We ran HSE on Al6 Fe1 Ge4 S12 (I-43m) and found that its calculated band gap is 1.70 eV.
We ran HSE06+D3 on B1 F7 Hg2 (R-3) and found that its calculated band gap is 3.64 eV.
We ran HSE on Cu4TiS4 (P-43m) and found that its calculated band gap is 2.47 eV.
When thallium yttrium oxide (TlYO2) (R-3m) is calculated with r²SCAN+rVV10, the calculated band gap is 1.80 eV.
We ran r²SCAN+rVV10 on Zn8B12O25 (Cm) and found that its calculated band gap is 2.53 eV.
When Cl1 F1 N1 Ta1 (C2/m) is calculated with r²SCAN+rVV10, the calculated band gap is 2.74 eV.
When N10 O1 Zr8 (R-3m) is calculated with DD-r²SCANH with spin-orbit coupling, the calculated band gap is 2.18 eV.
When Ge1 O6 Zr2 (C2/c) is calculated with HSE, the calculated band gap is 5.72 eV.
When As1 Bi2 O8 Sb1 (P-1) is calculated with HSE, the calculated band gap is 4.13 eV.
We ran HSE on InSe2 (C2/m) and found that its calculated band gap is 0.86 eV.
When strontium tin niobium oxide (SrSn3Nb8O24) (P1) is calculated with HSE, the calculated band gap is 2.66 eV.
We ran HSE on indium aluminum antimonide (In3AlSb4) (P-43m) and found that its calculated band gap is 0.84 eV.